First-principles data

IrNiCu5 in Cm
functional: PET-OMat-S (machine-learned potential)
isotropic shear modulus μ (Hill approximation): 54.06 GPa
aggregate Young's modulus Y (VRH): 147.0 GPa
Hill-averaged Poisson ratio: 0.360
aggregate compressional wave velocity V_P: 4.715 km s⁻¹
S-wave velocity of the polycrystalline material: 2.205 km s⁻¹
Debye temperature derived from elastic moduli: 321.7 K

Pd4Zn3Ag2 in Immm
functional: PET-MAD-S 1.6 (machine-learned potential)
isotropic shear modulus μ (Hill approximation): 40.02 GPa
aggregate Young's modulus Y (VRH): 107.8 GPa
Hill-averaged Poisson ratio: 0.347
aggregate compressional wave velocity V_P: 4.056 km s⁻¹
S-wave velocity of the polycrystalline material: 1.961 km s⁻¹
Debye temperature derived from elastic moduli: 267.0 K

Cd2SiO4 in I4/mmm
functional: MACE-MPA-0 (machine-learned potential)
isotropic shear modulus μ (Hill approximation): 70.71 GPa
aggregate Young's modulus Y (VRH): 185.7 GPa
elastic tensor component C11: 245.4 GPa
elastic tensor component C12: 126.1 GPa
elastic tensor component C13: 132.3 GPa
elastic tensor component C33: 218.9 GPa

Ca2AuP in R3m
functional: PET-OMat-S (machine-learned potential)
isotropic shear modulus μ (Hill approximation): 14.27 GPa
aggregate Young's modulus Y (VRH): 37.98 GPa
elastic tensor component C11: 60.92 GPa
elastic tensor component C12: 32.40 GPa
elastic tensor component C13: 24.12 GPa
elastic tensor component C33: 55.68 GPa

CoPt6Fe5 in Cmmm
functional: PET-OMat-S (machine-learned potential)
isotropic shear modulus μ (Hill approximation): 85.90 GPa
aggregate Young's modulus Y (VRH): 224.5 GPa
Hill-averaged Poisson ratio: 0.307
aggregate compressional wave velocity V_P: 4.532 km s⁻¹
S-wave velocity of the polycrystalline material: 2.393 km s⁻¹
Debye temperature derived from elastic moduli: 331.1 K

TiCo4Al3 in I4/mmm
functional: SevenNet-l3i5 (machine-learned potential)
isotropic shear modulus μ (Hill approximation): 67.43 GPa
aggregate Young's modulus Y (VRH): 178.0 GPa
elastic tensor component C11: 261.9 GPa
elastic tensor component C12: 84.44 GPa
elastic tensor component C13: 140.3 GPa
elastic tensor component C33: 229.1 GPa

NbGe7C8 in P3m1
functional: PET-OMat-S (machine-learned potential)
isotropic shear modulus μ (Hill approximation): 108.9 GPa
aggregate Young's modulus Y (VRH): 267.3 GPa
elastic tensor component C11: 337.7 GPa
elastic tensor component C12: 86.93 GPa
elastic tensor component C13: 60.03 GPa
elastic tensor component C33: 380.3 GPa

Ag2AuGaF6 in C2/m
functional: DFT (r2SCAN)
isotropic shear modulus μ (Hill approximation): 17.79 GPa
aggregate Young's modulus Y (VRH): 48.43 GPa
Hill-averaged Poisson ratio: 0.361
aggregate compressional wave velocity V_P: 3.395 km s⁻¹
S-wave velocity of the polycrystalline material: 1.583 km s⁻¹

C6H6In2F2O4 in P-1
functional: rVV10
isotropic shear modulus μ (Hill approximation): 11.32 GPa
aggregate Young's modulus Y (VRH): 29.64 GPa
Hill-averaged Poisson ratio: 0.309

La10Ag8ZnAu in I4/mmm
functional: SevenNet-0 (machine-learned potential)
isotropic shear modulus μ (Hill approximation): 9.34 GPa
aggregate Young's modulus Y (VRH): 26.42 GPa
elastic tensor component C11: 65.15 GPa
elastic tensor component C12: 44.00 GPa
elastic tensor component C13: 45.50 GPa
elastic tensor component C33: 58.93 GPa

ZrFe2Sn in Fm-3m
functional: PET-OMat-S (machine-learned potential)
isotropic shear modulus μ (Hill approximation): 96.80 GPa
aggregate Young's modulus Y (VRH): 238.8 GPa
elastic tensor component C11: 283.4 GPa
elastic tensor component C12: 82.53 GPa
elastic tensor component C44: 94.43 GPa
Hill-averaged Poisson ratio: 0.234

Ti4CrMoNi2 in P4/mmm
functional: SevenNet-l3i5 (machine-learned potential)
isotropic shear modulus μ (Hill approximation): 41.06 GPa
aggregate Young's modulus Y (VRH): 113.9 GPa
elastic tensor component C11: 226.7 GPa
elastic tensor component C12: 155.1 GPa
elastic tensor component C13: 134.4 GPa
elastic tensor component C33: 217.3 GPa

C2N2Te3 in Pnma
functional: r²SCAN+D3(BJ)
isotropic shear modulus μ (Hill approximation): 6.67 GPa
aggregate Young's modulus Y (VRH): 16.84 GPa
Hill-averaged Poisson ratio: 0.262

MgTe in I4/m
functional: DFT (r2SCAN)
isotropic shear modulus μ (Hill approximation): 8.89 GPa
aggregate Young's modulus Y (VRH): 24.56 GPa
elastic tensor component C11: 51.87 GPa
elastic tensor component C12: 26.73 GPa
elastic tensor component C13: 16.14 GPa

CaLa2HfO6 in R-3
functional: MACE-MPA-0 (machine-learned potential)
isotropic shear modulus μ (Hill approximation): 55.03 GPa
aggregate Young's modulus Y (VRH): 137.7 GPa
elastic tensor component C11: 209.6 GPa
elastic tensor component C12: 88.33 GPa
elastic tensor component C13: 35.57 GPa
elastic tensor component C33: 132.2 GPa

BaMg2Cd3 in P4/mmm
functional: PET-OMat-S (machine-learned potential)
isotropic shear modulus μ (Hill approximation): 14.32 GPa
aggregate Young's modulus Y (VRH): 36.99 GPa
elastic tensor component C11: 33.79 GPa
elastic tensor component C12: 25.85 GPa
elastic tensor component C13: 21.47 GPa
elastic tensor component C33: 69.43 GPa

WCuNi6 in P4/mmm
functional: EAM (force field)
isotropic shear modulus μ (Hill approximation): 57.31 GPa
aggregate Young's modulus Y (VRH): 155.8 GPa
elastic tensor component C11: 208.2 GPa
elastic tensor component C12: 189.2 GPa
elastic tensor component C13: 166.9 GPa
elastic tensor component C33: 205.8 GPa

Mo3Rh in Pm-3n
functional: PET-OMAD-S (machine-learned potential)
isotropic shear modulus μ (Hill approximation): 90.02 GPa
aggregate Young's modulus Y (VRH): 242.3 GPa
elastic tensor component C11: 450.6 GPa
elastic tensor component C12: 167.3 GPa
elastic tensor component C44: 65.90 GPa
Hill-averaged Poisson ratio: 0.346

CaInSn4 in Immm
functional: MACE-MPA-0 (machine-learned potential)
remark: doubtful: it relaxed to a cell whose proportions differ from the given one's by over 8%
isotropic shear modulus μ (Hill approximation): 9.31 GPa
aggregate Young's modulus Y (VRH): 25.74 GPa
Hill-averaged Poisson ratio: 0.382
aggregate compressional wave velocity V_P: 2.815 km s⁻¹
S-wave velocity of the polycrystalline material: 1.229 km s⁻¹
Debye temperature derived from elastic moduli: 135.6 K

YNbGe in I4/mmm
functional: PET-MAD-S 1.6 (machine-learned potential)
isotropic shear modulus μ (Hill approximation): 53.44 GPa
aggregate Young's modulus Y (VRH): 133.9 GPa
elastic tensor component C11: 139.2 GPa
elastic tensor component C12: 96.88 GPa
elastic tensor component C13: 49.05 GPa
elastic tensor component C33: 149.4 GPa

Sc2Rh4SnGe in P4/nmm
functional: hybrid DFT (HSE06)
isotropic shear modulus μ (Hill approximation): 84.89 GPa
aggregate Young's modulus Y (VRH): 220.3 GPa
elastic tensor component C11: 273.3 GPa
elastic tensor component C12: 130.7 GPa
elastic tensor component C13: 143.3 GPa
elastic tensor component C33: 253.9 GPa

Cd2Hf3O8 in C2/m
functional: PET-OMat-S (machine-learned potential)
isotropic shear modulus μ (Hill approximation): 35.40 GPa
aggregate Young's modulus Y (VRH): 96.28 GPa
Hill-averaged Poisson ratio: 0.360
aggregate compressional wave velocity V_P: 4.519 km s⁻¹
S-wave velocity of the polycrystalline material: 2.115 km s⁻¹
Debye temperature derived from elastic moduli: 291.8 K

KZnP in P-6m2, in the unit cell of RbZnP
functional: DFT (r2SCAN)
isotropic shear modulus μ (Hill approximation): 22.62 GPa
aggregate Young's modulus Y (VRH): 54.74 GPa
elastic tensor component C11: 109.8 GPa
elastic tensor component C12: 29.45 GPa
elastic tensor component C13: -0.05 GPa

delafossite ScAgO2
functional: DFT-PBEsol
isotropic shear modulus μ (Hill approximation): 39.45 GPa
aggregate Young's modulus Y (VRH): 108.0 GPa
elastic tensor component C11: 210.2 GPa
elastic tensor component C12: 69.31 GPa
elastic tensor component C13: 90.98 GPa